Calculated properties

O vacancy in the interfacial region of orthorhombic HfO2(100) on amorphous SiO2, 1.8 Å into the orthorhombic HfO2 from interface 1, total charge 0, reaction: the O vacancy + H2 → 2 H on its cations / HSE06 (remark: one path at one site in one model; an end point may not be fully relaxed; more than one step, with one saddle converged; the path dips below its end; not checked against measurements) / activation energy of the reverse reaction 1.61 eV
amorphous Si3N4 with 4.3 NH2 and 4.3 NH per nm², etch step (*N)3Si(NH2) + HCl(g) → (*N)3SiCl + NH3(g) (HCl replacing NH2), at the Si that starts bonded to N at 1.72, N at 1.75, N at 1.77 and N at 1.77 Å, whose 1.72 Å bond breaks, 1.16 nm² cell / HSE06-D3(BJ)//r²SCAN+rVV10 (remark: r2SCAN+rVV10 missed its lab check on barriers; a higher saddle may lie on the way; its edge-sharing tetrahedra may be unusually reactive; one patch of a glass that a learned potential made; one site of one small amorphous model; the saddle covers only a later part of the step; the saddle covers only part of the step; the surface is metastable, as it has a lower form) / reverse barrier height measured from the adsorbed product state 1.54 eV
aminated monoclinic HfO2(001) with bridging NH2 and OH densities of 3.8 and 3.8 nm⁻², etch step *Hf + *OH + HF(g) + H2O(g) → *Hf-F + H2O(g) + H2O(g) (HF turning OH into H2O, with H2O as the proton's relay), 1.06 nm² supercell / rev-vdW-DF2//r²SCAN+rVV10 (remark: not checked against measurements; a barrierless path may exist; other bonds change too; the path doesn't form the gaseous product; the surface is metastable, as it has a lower form) / E_a,rev (from the adsorbed products) 0.73 eV
amorphous SiO2 with 4.1 OH per nm², reaction O-H* + O-GaCl2* → (O)2GaCl* + HCl (later ligand exchange; following O-H* + GaCl3 → O-GaCl2* + HCl; the grafted Ga is bonded to one O and one OH of the surface), 1.45 nm² cell / HSE06-D3(BJ)//r²SCAN+rVV10 with a ωB97M-V cluster correction (remark: r2SCAN+rVV10 missed its lab check on barriers; one patch of a glass that a learned potential made; other bonds change too) / E_a,rev (from adsorbed products) 0.26 eV / overall kinetic barrier (largest E_later − E_earlier over all pairs of states, counting desorption) 1.81 eV
SiO2 on Si0.5Ge0.5(001) strained to Si, Si dangling bond (backed by two Si and one Ge, a centre of the Pb family) near the interface, 0.9 Å into the Si0.5Ge0.5 from interface 1, total charge 0, reaction: Si-H → bare Si + H in a nearby bond / r²SCAN (remark: one path at one site in one model; more than one step, with one saddle converged; the products have a lower arrangement; the same calculation in HSE06 missed its lab check) / activation energy of the reverse reaction 0.59 eV
O vacancy near the interface of SiO2 on Si0.75Ge0.25(001) at the in-plane lattice constant of Si, 2.0 Å into the amorphous SiO2 from interface 1, total charge 0, reaction: Si-Si + NH3 → Si-NH2 + H-Si / r²SCAN (remark: one path at one site in one model; an end point may not be fully relaxed; may include a change elsewhere in the stack; more than one step, with one saddle converged; the path dips below its end; not checked against measurements) / activation energy of the reverse reaction 1.05 eV
Si(111) whose top-layer Si atoms each carry one F, etch step (*Si)3SiF + NF3(g) → (*Si)2SiF2 + *Si(NF2) (NF3 breaking the Si-Si back bond), 1.15 nm² supercell / HSE06-D3(BJ)//r²SCAN+rVV10 (remark: r2SCAN+rVV10 missed its lab check on barriers; a lower path may exist; a structure isn't fully relaxed; its electronic state is in doubt; the path was followed in a higher electronic state; the saddle covers only part of the step) / reverse activation energy from an intermediate 1.64 eV